r²SCAN run on C1 Pt1 Si1 Sn1 (#156) finished: density of states N(E) averaged over approximately EF ± 0.2 eV = 0.314 states/eV per atom
PBE run on Co1 Ru1 Si2 V2 (#166), -1.5% (0001) biaxial strain, out-of-plane dimension fixed finished: density of states N(E) averaged over approximately EF ± 0.2 eV = 0.912 states/eV per atom
PBEsol run on Al2 Ni1 Ru1 (#123), +3% (001) biaxial strain, out-of-plane dimension fixed finished: density of states N(E) averaged over approximately EF ± 0.2 eV = 0.348 states/eV per atom, mean Fermi velocity ⟨vF⟩ = 5.305 10⁵ m/s, strain energy per atom = 27.93 meV/atom, average in-plane normal stress (+ tensile, − compressive) = 11.49 GPa
PBEsol run on Cu3Ni3In2Sb2 (Pmm2), -2.4% biaxial strain in the (001) plane (remark: doubtful: the k-mesh, or the interpolation on it, may be too coarse) finished: density of states N(E) averaged over approximately EF ± 0.2 eV = 0.354 states/eV per atom